First-principles data

compound & space group & theory & result \\
\hline
Pt$_6$CuSb & P4/mmm, No. 123 & DFT-r2SCAN & magnitude of C$_Q$(Sb) 50.6 MHz; highest nuclear quadrupole resonance frequency of antimony 15.2 MHz \\
La2TiS5 & Pnma & DFT-r2SCAN & magnitude of C$_Q$(Ti) 17.8 MHz; highest nuclear quadrupole resonance frequency of titanium 3.64 MHz \\
SrPdAgGa2 & I-4m2 & DFT-r2SCAN & magnitude of C$_Q$(Pd) 86.5 MHz; highest nuclear quadrupole resonance frequency of palladium 25.9 MHz; electric field gradient (EFG) V$_{zz}$ at silver nuclei 5.32 ×10²¹ V/m²; EFG asymmetry parameter η at the Ag site 0.00; electric field gradient (EFG) V$_{zz}$ at gallium nuclei 1.28 ×10²¹ V/m²; EFG asymmetry parameter η at the Ga site 0.51 \\
LiCa$_2$Rh$_2$ & Immm, No. 71 & DFT-r2SCAN & magnitude of C$_Q$(Ca) 2.78 MHz; highest nuclear quadrupole resonance frequency of calcium 0.551 MHz; electric field gradient (EFG) V$_{zz}$ at rhodium nuclei -0.67 ×10²¹ V/m²; EFG asymmetry parameter η at the Rh site 0.49 \\
TiPt2Cu2 & C2/m & DFT-r2SCAN & magnitude of C$_Q$(Cu) 6.96 MHz; highest nuclear quadrupole resonance frequency of copper 3.88 MHz \\
LaTiO2N & Imma & DFT-r2SCAN & magnitude of C$_Q$(Ti) 31.6 MHz; highest nuclear quadrupole resonance frequency of titanium 6.76 MHz; electric field gradient (EFG) V$_{zz}$ at oxygen nuclei -1.53 ×10²¹ V/m²; EFG asymmetry parameter η at the O site 0.42; magnitude of C$_Q$(O) 0.948 MHz; highest nuclear quadrupole resonance frequency of oxygen 0.275 MHz \\
CaGa$_2$Bi & P4/mmm, No. 123 & DFT-r2SCAN & magnitude of C$_Q$(Ga) 14.5 MHz; highest nuclear quadrupole resonance frequency of gallium 7.94 MHz; electric field gradient (EFG) V$_{zz}$ at bismuth nuclei 47.2 ×10²¹ V/m²; EFG asymmetry parameter η at the Bi site 0.00; magnitude of C$_Q$(Bi) 482 MHz; highest nuclear quadrupole resonance frequency of bismuth 80.3 MHz \\
CaCu$_8$Zn$_4$ & I4/mmm, No. 139 & DFT-r2SCAN & magnitude of C$_Q$(Zn) 9.03 MHz; highest nuclear quadrupole resonance frequency of zinc 2.41 MHz \\
SrZn$_2$AsN & Cmcm, No. 63 & DFT-r2SCAN & magnitude of C$_Q$(Zn) 23.8 MHz; highest nuclear quadrupole resonance frequency of zinc 7.12 MHz; electric field gradient (EFG) V$_{zz}$ at arsenic nuclei -9.07 ×10²¹ V/m²; EFG asymmetry parameter η at the As site 0.67; magnitude of C$_Q$(As) 68.2 MHz; highest nuclear quadrupole resonance frequency of arsenic 36.5 MHz \\
CaScIn2 & P4/mmm & DFT-r2SCAN & magnitude of C$_Q$(Ca) 0.199 MHz; highest nuclear quadrupole resonance frequency of calcium 0.043 MHz; electric field gradient (EFG) V$_{zz}$ at indium nuclei -13.9 ×10²¹ V/m²; EFG asymmetry parameter η at the In site 0.32; magnitude of C$_Q$(In) 260 MHz; highest nuclear quadrupole resonance frequency of indium 43.0 MHz \\
LaMg2Pd4Al & R-3m & DFT-r2SCAN & magnitude of C$_Q$(Mg) 5.47 MHz; highest nuclear quadrupole resonance frequency of magnesium 1.64 MHz; electric field gradient (EFG) V$_{zz}$ at aluminum nuclei -0.04 ×10²¹ V/m²; EFG asymmetry parameter η at the Al site 0.00; magnitude of C$_Q$(Al) 0.159 MHz; highest nuclear quadrupole resonance frequency of aluminum 0.048 MHz \\
Zr$_6$In$_2$ON & I4/mmm, No. 139 & DFT-r2SCAN & magnitude of C$_Q$(O) 2.17 MHz; highest nuclear quadrupole resonance frequency of oxygen 0.650 MHz; electric field gradient (EFG) V$_{zz}$ at nitrogen nuclei 2.96 ×10²¹ V/m²; EFG asymmetry parameter η at the N site 0.00; magnitude of C$_Q$(N) 1.46 MHz; highest nuclear quadrupole resonance frequency of nitrogen 1.10 MHz \\